{"compound": "V₂MgO₂F₈", "space_group": "C2/m, monoclinic", "method": "rVV10", "lowest zone-centre optic mode frequency (negative when imaginary) [cm-1]": 41.85}
{"compound": "Hg₂AgBSe₄", "space_group": "I4̄, tetragonal", "method": "PET-OMat-S+D3(BJ) (machine-learned potential)", "lowest zone-centre optic mode frequency (negative when imaginary) [cm-1]": 15.43}
{"compound": "AuLa₂Ge", "space_group": "P4/mmm, tetragonal", "method": "MACE-MPA-0 (machine-learned potential)", "lowest zone-centre optic mode frequency (negative when imaginary) [cm-1]": 49.20}
{"compound": "Ga₂Cu₃NiHf₂", "space_group": "P3m1, trigonal", "method": "GGA-PBEsol", "lowest zone-centre optic mode frequency (negative when imaginary) [cm-1]": 92.49}
{"compound": "Al₄AgNi₃", "space_group": "P4/mmm, tetragonal", "method": "SevenNet-l3i5 (machine-learned potential)", "lowest zone-centre optic mode frequency (negative when imaginary) [cm-1]": 40.85}
{"compound": "ZrPt5Zn4", "space_group": "P4/mmm", "method": "PET-OMAD-S (machine-learned potential)", "lowest zone-centre optic mode frequency (negative when imaginary) [cm-1]": 43.71}
{"compound": "ordered In₀.₂Ga₀.₈P₀.₈As₀.₂", "space_group": "R3m, rhombohedral", "method": "GGA-PBEsol", "lowest zone-centre optic mode frequency (negative when imaginary) [cm-1]": 45.57}
{"compound": "W₂P₃", "space_group": "C2/m, monoclinic", "method": "GGA-PBEsol", "lowest zone-centre optic mode frequency (negative when imaginary) [cm-1]": 121.2}
{"compound": "Pt₄Co", "space_group": "I4/m, tetragonal", "method": "GGA-PBEsol", "lowest zone-centre optic mode frequency (negative when imaginary) [cm-1]": 106.2}
{"compound": "TiZr₂Mg₂", "space_group": "I4/mmm, tetragonal", "method": "PET-MAD-S 1.6 (machine-learned potential)", "lowest zone-centre optic mode frequency (negative when imaginary) [cm-1]": 91.44}
{"compound": "RbBeCl3", "space_group": "Cmc21", "method": "GGA-PBEsol", "lowest zone-centre optic mode frequency (negative when imaginary) [cm-1]": 39.83}
{"compound": "NiCo₂Fe₃", "space_group": "P3m1, trigonal", "method": "PET-OMat-S (machine-learned potential)", "remark": "not the ground state", "lowest zone-centre optic mode frequency (negative when imaginary) [cm-1]": 65.68}
{"compound": "InTeS₂", "space_group": "R3̄m, rhombohedral", "method": "SevenNet-l3i5 (machine-learned potential)", "lowest zone-centre optic mode frequency (negative when imaginary) [cm-1]": -29.81}
{"compound": "ordered Hg₀.₇₅Zn₀.₂₅Se₀.₅Te₀.₅", "space_group": "R3m, rhombohedral", "method": "Stillinger-Weber (force field)", "lowest zone-centre optic mode frequency (negative when imaginary) [cm-1]": 29.27}
{"compound": "MoNiO₄", "space_group": "Cmcm, orthorhombic", "method": "GGA-PBEsol", "lowest zone-centre optic mode frequency (negative when imaginary) [cm-1]": 112.4}
{"compound": "Ga₂NiRh₃", "space_group": "P4/mmm, tetragonal", "method": "GGA-PBEsol", "lowest zone-centre optic mode frequency (negative when imaginary) [cm-1]": 93.62}
{"compound": "ordered Rb₀.₈K₀.₂F", "space_group": "I4/mmm, tetragonal", "method": "SevenNet-l3i5+D3(BJ) (machine-learned potential)", "lowest zone-centre optic mode frequency (negative when imaginary) [cm-1]": 35.78}
{"compound": "Sc6TaO12", "space_group": "R-3", "method": "GGA-PBEsol", "lowest zone-centre optic mode frequency (negative when imaginary) [cm-1]": 119.5}
{"compound": "Hf2Rh2In", "space_group": "P4/mbm", "method": "PET-MAD-S 1.6 (machine-learned potential)", "lowest zone-centre optic mode frequency (negative when imaginary) [cm-1]": 54.38}
{"compound": "Ag2PbMnCl6", "space_group": "R-3", "method": "GGA-PBEsol", "lowest zone-centre optic mode frequency (negative when imaginary) [cm-1]": 31.76}
{"compound": "Ti3Fe2Ga", "space_group": "P4/mmm", "method": "SevenNet-0 (machine-learned potential)", "lowest zone-centre optic mode frequency (negative when imaginary) [cm-1]": 59.50}
{"compound": "W₈Ta₂Ti", "space_group": "C2/m, monoclinic", "method": "MACE-MPA-0 (machine-learned potential)", "lowest zone-centre optic mode frequency (negative when imaginary) [cm-1]": 104.5}
{"compound": "CoIrTiSi", "space_group": "F4̄3m, cubic", "method": "GGA-PBEsol", "remark": "not the ground state", "lowest zone-centre optic mode frequency (negative when imaginary) [cm-1]": 172.1}
{"compound": "InIr₂Hf", "space_group": "I4/mmm, tetragonal", "method": "GGA-PBEsol", "lowest zone-centre optic mode frequency (negative when imaginary) [cm-1]": 119.4}
{"compound": "AlMo₂Ti₃", "space_group": "P4/mmm, tetragonal", "method": "EAM (force field)", "remark": "doubtful: it relaxed to a cell whose proportions differ from the given one's by over 8%", "lowest zone-centre optic mode frequency (negative when imaginary) [cm-1]": 107.8}
{"compound": "ZrYAs", "space_group": "I4/mmm, tetragonal", "method": "GGA-PBEsol", "lowest zone-centre optic mode frequency (negative when imaginary) [cm-1]": 104.0}
{"compound": "PdHf₄", "space_group": "I4/mmm, tetragonal", "method": "MACE-MPA-0 (machine-learned potential)", "lowest zone-centre optic mode frequency (negative when imaginary) [cm-1]": 59.71}
{"compound": "MoTaSe₄", "space_group": "Pmma, orthorhombic", "method": "rVV10", "lowest zone-centre optic mode frequency (negative when imaginary) [cm-1]": 18.14}
{"compound": "Sn₄CdTe₅", "space_group": "I4/mmm, tetragonal", "method": "GGA-PBEsol", "lowest zone-centre optic mode frequency (negative when imaginary) [cm-1]": 13.14}
{"compound": "Y4Zn3Sn", "space_group": "R-3m", "method": "PET-OMAD-S (machine-learned potential)", "lowest zone-centre optic mode frequency (negative when imaginary) [cm-1]": 73.73}
{"compound": "B₂NP", "space_group": "R3m, rhombohedral", "method": "GGA-PBEsol", "lowest zone-centre optic mode frequency (negative when imaginary) [cm-1]": 190.9}
{"compound": "Al₃CuCo", "space_group": "R3m, rhombohedral", "method": "GGA-PBEsol", "lowest zone-centre optic mode frequency (negative when imaginary) [cm-1]": 94.45}